DFT results

shorted metal-ferroelectric-metal structure of Pca2_1 HfO$_2$(001) with W(110) as top and bottom electrodes, 8 cation planes thick, bcc W strained to fit the film, abrupt single-domain model, polarization counted from cubic fluorite, with 1/2 O added for each outermost cation at its top interface, polarized toward the top interface, planes counted from the interface that the polarization points away from; r2SCAN+rVV10 (remark: not checked against measurements); average Bader charge of the cations in cation plane 7 2.65 e; average Bader charge of the cations in cation plane 8 2.44 e
a shorted capacitor of polar (Pca21) HfO2 (001) between Ti-ended TiN(111) electrodes, 8 cation planes thick, rock-salt TiN strained to fit the film, abrupt single-domain model, polarization counted from cubic fluorite, polarized from bottom to top, with one O moved from the film's outermost layer into the electrode at the bottom interface, one per 79 Å², neutral cell, planes counted from the interface that the polarization points away from; r2SCAN+rVV10 (remark: not checked against measurements; an electrode reconstructed; the defect may be spread over several sites); average Bader charge of the cations in cation plane 7 2.64 e; average Bader charge of the cations in cation plane 8 1.89 e
wurtzite Al$_{0.67}$Sc$_{0.33}$N(0001) thin-film capacitor with its top and bottom W(110) electrodes shorted together, 10 cation planes thick, ordered alloy with zigzag chains of the rarer cation, bcc W strained to fit the film, abrupt single-domain model, planes counted from the interface that the polarization points away from; r2SCAN+rVV10 (remark: not checked against measurements); average Bader charge of the cations in cation plane 7 2.23 e; average Bader charge of the cations in cation plane 8 2.22 e; average Bader charge of the cations in cation plane 9 2.22 e; average Bader charge of the cations in cation plane 10 2.08 e
wurtzite Zn$_{0.67}$Mg$_{0.33}$O(0001) thin-film capacitor with its top and bottom Pd(111) electrodes shorted together, 8 cation planes thick, ordered alloy with zigzag chains of the rarer cation, fcc Pd strained to fit the film, abrupt single-domain model, planes counted from the interface that the polarization points away from; r2SCAN+rVV10 (remark: not checked against measurements); average Bader charge of the cations in cation plane 7 1.40 e; average Bader charge of the cations in cation plane 8 1.28 e
a shorted capacitor of polar (Pca21) ZrO2 (111) between Ru(0001) electrodes, 8 cation planes thick, hcp Ru strained to fit the film, abrupt single-domain model, polarization counted from cubic fluorite, planes counted from the interface that the polarization points away from; r2SCAN+rVV10 (remark: not checked against measurements); average Bader charge of the cations in cation plane 7 2.68 e; average Bader charge of the cations in cation plane 8 2.52 e
a shorted capacitor of wurtzite Zn0.67Mg0.33O (0001) between Cu(111) electrodes, 8 cation planes thick, ordered alloy with zigzag chains of the rarer cation, fcc Cu strained to fit the film, abrupt single-domain model, planes counted from the interface that the polarization points away from; r2SCAN+rVV10 (remark: not checked against measurements); average Bader charge of the cations in cation plane 7 1.40 e; average Bader charge of the cations in cation plane 8 1.26 e
a shorted capacitor of wurtzite Al0.86Sc0.14N (0001) between Ta-ended TaN(111) electrodes, 8 cation planes thick, ordered alloy with zigzag chains of the rarer cation, rock-salt TaN strained to fit the film, abrupt single-domain model, planes counted from the interface that the polarization points away from; r2SCAN+rVV10 (remark: not checked against measurements; an electrode reconstructed); average Bader charge of the cations in cation plane 7 2.32 e; average Bader charge of the cations in cation plane 8 2.09 e
shorted wurtzite-Al$_{0.67}$Sc$_{0.33}$N (0001) capacitor with Pt(111) as the lower and Pd(111) as the upper electrode, 8 cation planes thick, ordered alloy with zigzag chains of the rarer cation, fcc Pt and fcc Pd strained to fit the film, abrupt single-domain model, polarized toward the top interface, planes counted from the interface that the polarization points away from; r2SCAN+rVV10 (remark: not checked against measurements); average Bader charge of the cations in cation plane 7 2.23 e; average Bader charge of the cations in cation plane 8 2.16 e
shorted metal-ferroelectric-metal structure of Pca2_1 ZrO$_2$(001) with Mo(110) as top and bottom electrodes, 8 cation planes thick, bcc Mo strained to fit the film, abrupt single-domain model, polarization counted from cubic fluorite, with 1/2 H added for each outermost cation at its top interface, polarized away from the top interface, planes counted from the interface that the polarization points away from; r2SCAN+rVV10 (remark: not checked against measurements); average Bader charge of the cations in cation plane 7 2.67 e; average Bader charge of the cations in cation plane 8 2.28 e
MFM capacitor at V = 0 (film: Pca21 Hf$_{0.5}$Zr$_{0.5}$O$_2$ (001), both electrodes: IrO$_2$ (100) with O termination), 8 cation planes thick, ordered alloy, rutile IrO2 strained to fit the film, abrupt single-domain model, polarization counted from cubic fluorite, with 1/2 N added for each outermost cation at its top interface, polarized toward the top interface, planes counted from the interface that the polarization points away from; r2SCAN+rVV10 (remark: not checked against measurements); average Bader charge of the cations in cation plane 7 2.66 e; average Bader charge of the cations in cation plane 8 2.60 e
polar o-phase (Pca21) HfO$_2$(001) with NiSi$_2$(110) top and bottom contacts shorted together, 8 cation planes thick, fluorite-type NiSi2 strained to fit the film, abrupt single-domain model, polarization counted from cubic fluorite, polarized from bottom to top, with one O moved from the film's outermost layer into the electrode at the top interface, one per 79 Å², neutral cell, planes counted from the interface that the polarization points away from; r2SCAN+rVV10 (remark: not checked against measurements); average Bader charge of the cations in cation plane 7 2.65 e; average Bader charge of the cations in cation plane 8 2.39 e